{"formula": "orthorhombic N2NbTiZr2", "sg": "Amm2, No. 38", "xc": "r2SCAN", "density [g/cm³]": 6.695, "mean distance to the nearest neighbour [Å]": 2.152, "lattice constant a [Å]": 3.186, "lattice constant b [Å]": 7.672, "lattice constant c [Å]": 7.129, "mean distance from the Nb site to its 3 nearest neighbours [Å]": 2.191}